Simulation summary

Within r2SCAN ΔSCF on r2SCAN+rVV10 geometries, an N atom (bonded to 2 C and Ti) of intact adsorbed Ti(NMe2)4 on bare Mo(110) slab (adsorbed at an areal density of 0.89/nm²) (remark: not checked against measurements) is found to have an initial-state part of the N 1s shift (relative to N bonded to 2 C and Ti in gaseous Ti(NMe2)4, after adding the adsorbate-free surface's work function) of 1.59 eV.
Within r2SCAN ΔSCF on r2SCAN+rVV10 geometries, an N atom (bonded to 3 C and Al) of intact adsorbed AlH3(NMe3) on Ru(0001)-(2×2) with 0.25 ML of O in hcp sites (adsorbed at an areal density of 0.99/nm²) (remark: not checked against measurements; at best metastable, as a reacted form is lower) is found to have an initial-state part of the N 1s shift (relative to N bonded to 3 C and Al in gaseous AlH3(NMe3), after adding the adsorbate-free surface's work function) of 0.36 eV.
An N atom (bonded to 2 C and Si, and to Co of the surface; one of 2 alike) of intact adsorbed SiMe2(NMe2)2 on bare Co(0001) slab (adsorbed at an areal density of 1.19/nm²) was studied in r2SCAN ΔSCF on r2SCAN+rVV10 geometries (remark: not checked against measurements), where its initial-state part of the N 1s shift (relative to N bonded to 2 C and Si in gaseous SiMe2(NMe2)2, after adding the adsorbate-free surface's work function) equals 3.15 eV.
Within r2SCAN ΔSCF on r2SCAN+rVV10 geometries, an N atom (bonded to 2 C and Si, and to Ti of the surface) of intact adsorbed SiMe3(NMe2) on bare (100) face of TiN (adsorbed at an areal density of 0.86/nm²) (remark: its lab check passed, but had no case like this) is found to have an initial-state contribution to the substrate-referenced nitrogen 1s binding-energy shift of 1.66 eV.